{"formula": "CaNi3Sb2", "sg": "C2/m", "case": "(100) surface, 14.2 Å film", "xc": "PBEsol", "DOS near E_F (about ±0.2 eV) [states/eV per atom]": 0.687}
{"formula": "Fe4CaSr3O12", "sg": "P4/mmm, No. 123", "case": "Ru-on-Fe substitution, 1 out of 8", "xc": "r2SCAN", "remark": "doubtful", "total spin moment m_s of the cell [μB]": 31.28}
{"formula": "Cu2MgCa2", "sg": "P-3m1, No. 164", "case": "neutral N at an interstitial site, 30-atom supercell, referenced to the pure elements", "xc": "PET-OMat-S (machine-learned potential)", "E_form [eV]": -1.38}
{"formula": "copper(II) oxide", "sg": "P4_2/mmc, No. 131", "case": "Si-on-O substitution, 1 out of 16", "xc": "MGGAC", "DOS near E_F (about ±0.4 eV) [states/eV per atom]": 0.508}
{"formula": "VZrHfS6", "sg": "R3, No. 146", "case": "neutral Hf monovacancy, cell size N_atoms = 36", "xc": "rVV10", "total spin moment m_s of the cell [μB]": 0.000, "maximum site-projected spin moment [μB]": 0.000}
{"formula": "Au6PdMg (110) surface", "sg": "Fmmm, No. 69", "case": "film 4.7 angstroms in thickness", "xc": "r2SCAN", "DOS near E_F (about ±0.2 eV) [states/eV per atom]": 0.276}
{"formula": "Sn6Pd4La (001) surface", "sg": "I-42m, No. 121", "case": "film 5.0 angstroms in thickness", "xc": "r2SCAN", "work function Φ [eV]": 4.34}
{"formula": "ZrTl4Te4", "sg": "C2/m, No. 12", "case": "I-on-Te substitution (next to 4 Tl and 2 Zr), 1 out of 12", "xc": "r2SCAN+rVV10+SOC", "remark": "doubtful: it includes the strain energy of another functional's geometry", "substitutional energy [eV]": -0.29}
{"formula": "SnZnNbTi", "sg": "Pmmm, No. 47", "xc": "PBEsol", "DOS near E_F (about ±0.4 eV) [states/eV per atom]": 0.527}
{"formula": "ZrHf4C5", "sg": "I4/mmm, No. 139", "case": "neutral H at an interstitial site, cell size N_atoms = 50", "xc": "HSE06", "DOS near E_F (about ±0.4 eV) [states/eV per atom]": 0.091}
{"formula": "InAu12Sb3", "sg": "Fmm2, No. 42", "xc": "HSE06", "calculated band gap [eV]": 0.00}
{"formula": "Nb3Pd", "sg": "Cmmm", "xc": "PBEsol", "V/N [A^3/atom]": 16.7}
{"formula": "RhPd3", "sg": "I4/mmm", "case": "(100) surface, 5.8 Å film", "xc": "HSE12s", "remark": "doubtful: it includes the strain energy of another functional's geometry", "surface energy [J m-2]": 1.60}
{"formula": "SrZrSe3", "sg": "Pnma", "xc": "PBEsol", "V/N [A^3/atom]": 24.9}
{"formula": "Rh3Bi2Se2", "sg": "C2/m", "case": "Cl substituting for Se, 1 in 8", "xc": "r2SCAN", "DOS near E_F (about ±0.4 eV) [states/eV per atom]": 0.453}
{"formula": "VSb2Se4", "sg": "P-1, No. 2", "case": "W-on-vanadium substitution (site 1 of 2), 1 out of 4", "xc": "vdW-DF-C09", "remark": "doubtful: it includes the strain energy of another functional's geometry", "substitutional energy [eV]": 2.65}
{"formula": "alpha-SnS", "sg": "Pnma", "case": "Br substituting for S, 1 in 16", "xc": "PBEsol", "remark": "doubtful: it relaxed to a cell whose proportions differ from the given one's by over 8%", "substitutional energy [eV]": 0.24}
{"formula": "Ag2MgTeSe4 (110) surface", "sg": "Imma, No. 74", "case": "film 5.6 angstroms in thickness", "xc": "r2SCAN", "VBM depth below vacuum [eV]": 5.10}
{"formula": "MoNbTaP3", "sg": "P3m1, No. 156", "case": "Te-on-P substitution (next to 3 Nb and 3 Ta), 1 out of 12", "xc": "MS1", "substitutional energy [eV]": 2.25}
{"formula": "Mn5Rh", "sg": "P-62m", "case": "(10-10) surface, 15.1 Å film", "xc": "r2SCAN", "DOS near E_F (about ±0.2 eV) [states/eV per atom]": 1.171}
{"formula": "Sc4HfTiO10", "sg": "Cm", "case": "neutral Ti-on-Sc antisite (site 2 of 4), 48-atom cell", "xc": "r2SCAN", "average outward displacement of the defect's nearest neighbors [Å]": -0.093, "maximum atomic displacement in the host lattice [Å]": 0.140}
{"formula": "Co3ZrSi2", "sg": "P6/mmm, No. 191", "case": "Ga-on-Si substitution, 1 out of 12", "xc": "r2SCAN+SOC", "DOS near E_F (about ±0.4 eV) [states/eV per atom]": 0.567}
{"formula": "PdHfGe", "sg": "P31m, No. 157", "case": "Bi-on-Ge substitution (next to 6 Hf and 3 Pd), 1 out of 9", "xc": "r2SCAN", "DOS near E_F (about ±0.4 eV) [states/eV per atom]": 0.318}
{"formula": "SnGe4Te5", "sg": "Cm", "case": "Sb substituting for Te (site 5 of 5), 1 in 15", "xc": "PBEsol", "a [Å]": 7.451, "length of lattice vector b [Å]": 4.189, "cell length c [Å]": 17.35, "⟨d_NN⟩ (dopant site, 6-fold coordination) [Å]": 2.887, "volumetric strain based on volume per atom [%]": -1.152}